According to r2SCAN+rVV10, 1L-GeS/1L-MoO3 (remark: unreliable, as it has next to no gap) has a binding energy of 14.75 meV/Å².